Simulation summary

At the r²SCAN level, low-temperature libethenite (Cu₂(PO₄)(OH)) (at 300 kelvin) shows a heat capacity weighted anharmonic linewidth percent of frequency of 4.6.

At the r2SCAN+U+rVV10 shifted to the HSE06 gap level, CoW₂Cl₁₀ [Cc] shows a computed onset above band gap of 0.19 eV, an onset of direct absorption at 10 per μm of 2.67 eV, a direct absorption at 589 nm of 1.6 per μm and an efficiency of an ideal solar cell 0.5 μm thick by direct absorption of 5.3 %.

According to r²SCAN, Sr₈AuZn₂ [P-1] has a quadrupole coupling size (Zn) of 4.19 MHz and a highest NQR line (Zn) of 1.14 MHz.

According to HSE06 + SOC, conduction electrons in Bi₂Sn₃Se₆ [R-3m] has a highest power factor over relaxation time (300 K) of 2.5 ×10¹⁰ W/(m K² s), a highest power factor over relaxation time (600 K) of 12 ×10¹⁰ W/(m K² s) and a highest power factor over relaxation time (900 K) of 24 ×10¹⁰ W/(m K² s).

At the r²SCAN level, CaBiCr₂O₈ [F222] shows a spin wave stiffness of 675 meV Å² and an exchange stiffness of 1.6 pJ/m.

According to r²SCAN, Rh4PdPt2 [R-3m] has a field gradient Vzz (Pt) of 4.20 ×10²¹ V/m² and a field gradient's asymmetry (Pt) of 0.00.

At the r²SCAN level, FeAlO₃ [Pnma] shows a Neel temperature of 250 K, a mean field temperature of 411 K, a Curie Weiss temperature of -524 K, a magnon bandwidth of 47 meV, a fastest magnon speed of 14 km/s and a slowest magnon speed of 10 km/s.

At the r²SCAN level, La₅Rh [C2/m] shows a field gradient Vzz (Rh) of -18.3 ×10²¹ V/m² and a field gradient's asymmetry (Rh) of 0.02.

At the r2SCAN+rVV10 level, Na₃NpSb₂Te₆ [C2/m] shows a field gradient Vzz (Sb) of -1.84 ×10²¹ V/m², a field gradient's asymmetry (Sb) of 0.15, a quadrupole coupling size (Sb) of 24.1 MHz and a highest NQR line (Sb) of 7.21 MHz.

According to r2SCAN+rVV10, Y₄AuTe₂S [P2/m] has a field gradient Vzz (Au) of -29.0 ×10²¹ V/m², a field gradient's asymmetry (Au) of 0.73, a quadrupole coupling size (Au) of 384 MHz and a highest NQR line (Au) of 208 MHz.

According to r²SCAN, LaB₂O₄F [Pbca] (at 300 kelvin) has a frequency below which heat is carried (50%) of 299 cm-1.

At the r2SCAN with HSE06 band edges level, interstitial O in SrBi₂O₆ [P-31m] shows a transition level above valence band (+3/+2) of 0.92 eV, a transition level below conduction band (+3/+2) of 1.85 eV and a transition level below conduction band (+1/0) of 0.88 eV.

According to r2SCAN+rVV10, Ga₂Se₂S [Imm2] has a rms displacement at 298 K (S, a) of 0.145 Å, a rms displacement at 298 K (S, b) of 0.104 Å and a rms displacement at 298 K (S, c) of 0.100 Å.

According to r2SCAN + SOC, MoSiP₃O₁₁ [R-3c] has a magnetic anisotropy constant of -0.22 MJ/m³ and a magnetic anisotropy energy of -0.29 meV per magnetic atom.

According to r2SCAN with HSE06 band edges, a Ni substitutional on Mg in Mg₃Al₁₄O₂₄ [Cm] (lattice site 2a (0.17 0 0.42), growth environment most favourable for its incorporation) (remark: further charges may be stable) has a formation energy with Fermi level in mid gap of 0.48 eV.

At the r²SCAN level, the 197Au Mössbauer resonance in Ca₅PdAu₂ [Pbam] shows a quadrupole splitting (Au) of 0.65 mm/s, a field gradient Vzz (Au) of 6.04 ×10²¹ V/m² and a field gradient's asymmetry (Au) of 0.32.

According to r²SCAN, SrIrGa [P4/nmm] has a field gradient Vzz (Ir) of 25.6 ×10²¹ V/m² and a field gradient's asymmetry (Ir) of 0.00.

At the r2SCAN with HSE06 band edges level, interstitial Y in YOF [P2₁/c] (defect formation energy minimized over growth conditions) (remark: further charges may be stable) shows a formation energy with Fermi level at valence band top (charge +1) of 0.08 eV.

At the r²SCAN level, the 193Ir Mössbauer resonance in VIrAl₂ [P4/mmm] shows a quadrupole splitting (Ir) of 0.49 mm/s, a field gradient Vzz (Ir) of 3.18 ×10²¹ V/m² and a field gradient's asymmetry (Ir) of 0.00.

According to r2SCAN+rVV10, BiBr2Cl [C2/m] has an isochoric heat capacity (50 K) of 55.2 J/(mol K), an isochoric heat capacity (100 K) of 80.8 J/(mol K), an isochoric heat capacity (200 K) of 94.0 J/(mol K), an isochoric heat capacity (298 K) of 97.2 J/(mol K), an isochoric heat capacity (600 K) of 99.2 J/(mol K) and an isochoric heat capacity (1000 K) of 99.6 J/(mol K).

At the r2SCAN+rVV10 level, 1L-SnS in contact with AuAl₂(111) (remark: the sheet didn't stay whole) shows a change of vacuum level on adding the sheet of -0.382 eV.

According to r2SCAN+rVV10 with HSE06 band edges, ZrB₁₂(100) (Fm-3m) on BiVO₄(010) (C2/c) (remark: this method failed a lab check: a barrier's change between two metals on one substrate) has an electron barrier of 0.18 eV.

At the r2SCAN+rVV10 level, La₃AuSnSe₇ [P6₃] shows a quadrupole coupling size (Au) of 478 MHz and a highest NQR line (Au) of 239 MHz.

At the HSE06 with a spin-orbit shift level, the Bi₂Te₂Se/ZrS₃ vdW heterojunction shows a computed lower sheet's gap of 2.013 eV and a computed upper sheet's gap of 0.506 eV.